Simulation summary

La2TeI2 (R-3m, rhombohedral); PBEsol; ξ_clean 3193 nm; λ_ep⟨(ħω)²⟩ 39 meV²; London penetration depth λ_L in the clean limit 85 nm; ω_log 7.3 meV
MgIr2 (P63/mmc); PBEsol; ξ_clean 205 nm; λ_ep⟨(ħω)²⟩ 121 meV²; Fermi-surface variation of the superconducting energy gap Δ 62 %; London penetration depth λ_L in the clean limit 56 nm; ω_log 11.9 meV
Hg3Lu (Cmcm, orthorhombic); PBEsol; ξ_clean 1086 nm; λ_ep⟨(ħω)²⟩ 33 meV²; London penetration depth λ_L in the clean limit 42 nm; ω_log 6.5 meV
PtTi3N2 (P63/mmc); PBEsol; ξ_clean 547 nm; λ_ep⟨(ħω)²⟩ 725 meV²; London penetration depth λ_L in the clean limit 59 nm; ω_log 27.4 meV
ThTc2 (P63/mmc); PBEsol; ξ_clean 120 nm; λ_ep⟨(ħω)²⟩ 131 meV²; Fermi-surface variation of the superconducting energy gap Δ 33 %; London penetration depth λ_L in the clean limit 69 nm; ω_log 8.7 meV
SrRh6As4 (P-6m2); PBEsol; ξ_clean 1133 nm; λ_ep⟨(ħω)²⟩ 139 meV²; London penetration depth λ_L in the clean limit 76 nm; ω_log 16.4 meV
Hg3Li (P63/mmc, hexagonal); PBEsol; ξ_clean 554 nm; λ_ep⟨(ħω)²⟩ 65 meV²; Fermi-surface variation of the superconducting energy gap Δ 32 %; London penetration depth λ_L in the clean limit 37 nm; ω_log 5.5 meV
Pb2RuHf6 (P-62m, hexagonal); PBEsol; ξ_clean 117 nm; λ_ep⟨(ħω)²⟩ 95 meV²; Fermi-surface variation of the superconducting energy gap Δ 50 %; London penetration depth λ_L in the clean limit 70 nm; ω_log 9.3 meV
ReWZr (Imma, orthorhombic); PBEsol; ξ_clean 516 nm; λ_ep⟨(ħω)²⟩ 143 meV²; London penetration depth λ_L in the clean limit 55 nm; ω_log 15.6 meV
NiAs-type TiS; PBEsol; ξ_clean 374 nm; λ_ep⟨(ħω)²⟩ 370 meV²; London penetration depth λ_L in the clean limit 70 nm; ω_log 24.1 meV
AuAgPd2H2 (Cmmm, orthorhombic); PBEsol; ξ_clean 380 nm; λ_ep⟨(ħω)²⟩ 1067 meV²; Fermi-surface variation of the superconducting energy gap Δ 160 %; London penetration depth λ_L in the clean limit 41 nm; ω_log 32.5 meV
CsCl-type LaTl (Pm-3m); PBEsol; ξ_clean 1012 nm; λ_ep⟨(ħω)²⟩ 27 meV²; London penetration depth λ_L in the clean limit 69 nm; ω_log 4.4 meV
Pd2SrP2 (I4/mmm, tetragonal); PBEsol; ξ_clean 1321 nm; λ_ep⟨(ħω)²⟩ 174 meV²; London penetration depth λ_L in the clean limit 48 nm; ω_log 14.3 meV
NaSn2As2 (R-3m); PBEsol; ξ_clean 221 nm; λ_ep⟨(ħω)²⟩ 60 meV²; Fermi-surface variation of the superconducting energy gap Δ 29 %; London penetration depth λ_L in the clean limit 90 nm; ω_log 5.8 meV
RhThSi3 (I4mm, tetragonal); PBEsol; ξ_clean 2084 nm; λ_ep⟨(ħω)²⟩ 256 meV²; London penetration depth λ_L in the clean limit 59 nm; ω_log 19.4 meV
IrTh2Si3 (Imm2, orthorhombic); PBEsol; ξ_clean 1248 nm; λ_ep⟨(ħω)²⟩ 194 meV²; London penetration depth λ_L in the clean limit 77 nm; ω_log 14.3 meV
Ba2N (R-3m); PBEsol; ξ_clean 150 nm; λ_ep⟨(ħω)²⟩ 258 meV²; Fermi-surface variation of the superconducting energy gap Δ 65 %; London penetration depth λ_L in the clean limit 109 nm; ω_log 15.9 meV
In2Te (P-3m1, trigonal); PBEsol; ξ_clean 761 nm; λ_ep⟨(ħω)²⟩ 43 meV²; Fermi-surface variation of the superconducting energy gap Δ 27 %; London penetration depth λ_L in the clean limit 49 nm; ω_log 6.6 meV
Y2NbRu3 (P63/mmc); PBEsol; ξ_clean 20 nm; λ_ep⟨(ħω)²⟩ 190 meV²; Fermi-surface variation of the superconducting energy gap Δ 100 %; London penetration depth λ_L in the clean limit 100 nm; ω_log 12.0 meV
PbIrTi6 (Pm-3, cubic); PBEsol; ξ_clean 39 nm; λ_ep⟨(ħω)²⟩ 202 meV²; Fermi-surface variation of the superconducting energy gap Δ 56 %; London penetration depth λ_L in the clean limit 100 nm; ω_log 11.7 meV
AuGa2 (Fm-3m); PBEsol; ξ_clean 1407 nm; λ_ep⟨(ħω)²⟩ 89 meV²; London penetration depth λ_L in the clean limit 32 nm; ω_log 8.9 meV
RuTa2H (I4/mcm, tetragonal); PBEsol; ξ_clean 19 nm; λ_ep⟨(ħω)²⟩ 651 meV²; Fermi-surface variation of the superconducting energy gap Δ 43 %; London penetration depth λ_L in the clean limit 75 nm; ω_log 13.7 meV
NaCl-type HgPo; PBEsol; ξ_clean 135 nm; λ_ep⟨(ħω)²⟩ 38 meV²; Fermi-surface variation of the superconducting energy gap Δ 51 %; London penetration depth λ_L in the clean limit 41 nm; ω_log 4.1 meV
PdBiS (P213, cubic); PBEsol; ξ_clean 1252 nm; λ_ep⟨(ħω)²⟩ 160 meV²; London penetration depth λ_L in the clean limit 87 nm; ω_log 14.4 meV
PtSbSe (P213, cubic); PBEsol; ξ_clean 716 nm; λ_ep⟨(ħω)²⟩ 99 meV²; London penetration depth λ_L in the clean limit 69 nm; ω_log 11.7 meV
rocksalt ScSe (Fm-3m, cubic); PBEsol; ξ_clean 59 nm; λ_ep⟨(ħω)²⟩ 211 meV²; Fermi-surface variation of the superconducting energy gap Δ 66 %; London penetration depth λ_L in the clean limit 45 nm; ω_log 12.2 meV
RuH (Fm-3m, cubic); PBEsol; ξ_clean 270 nm; λ_ep⟨(ħω)²⟩ 779 meV²; Fermi-surface variation of the superconducting energy gap Δ 50 %; London penetration depth λ_L in the clean limit 28 nm; ω_log 26.1 meV
TcZr3H8 (Pm-3m, cubic); PBEsol; ξ_clean 904 nm; λ_ep⟨(ħω)²⟩ 1868 meV²; London penetration depth λ_L in the clean limit 63 nm; ω_log 25.3 meV
rocksalt CdTe (Fm-3m, cubic); PBEsol; ξ_clean 58 nm; λ_ep⟨(ħω)²⟩ 53 meV²; Fermi-surface variation of the superconducting energy gap Δ 78 %; London penetration depth λ_L in the clean limit 71 nm; ω_log 5.0 meV; depairing critical current density in the clean limit 35 MA/cm²
Al2Au2Dy (P4/nmm, tetragonal); r2SCAN; ξ_clean 1403 nm; intrinsic London penetration depth calculated with r²SCAN 42 nm; r2SCAN product λ⟨ω²⟩ of EPC constant and mean square phonon frequency 133 meV²; ω_log (r2SCAN) 10.4 meV